{"compound": "SiO₂ on (001)-oriented Si (structure model 3)", "system": "Si dangling bond (backed by three Si, a model of the Pb1 centre) near the interface, 1.0 Å into the Si from interface 1, total charge +1, reaction: Si-H → bare Si + H in a nearby bond", "method": "r2SCAN", "remark": "one path at one site in one model; the same calculation in HSE06 missed its lab check", "energy of the transition state relative to the neutral passivated site alone and a hole at the valence edge of Si [eV]": 2.31, "energy of the final state relative to the neutral passivated site alone and a hole at the valence edge of Si [eV]": 1.81}